{"formula": "V2PdC", "sg": "No. 166", "case": "(10-11) slab, Pd-terminated, with V beneath and, on the other side, V-terminated, with C beneath", "xc": "r2SCAN", "mean surface energy [J/m²]": 2.43, "mean tensile surface stress averaged over directions [N/m]": 1.6}
{"formula": "CaPtCuSi2", "sg": "No. 119", "case": "(001) slab, Ca-terminated, with Si beneath and, on the other side, Si-terminated, with PtCu beneath", "xc": "r2SCAN", "mean surface energy [J/m²]": 1.43, "mean tensile surface stress averaged over directions [N/m]": 0.4}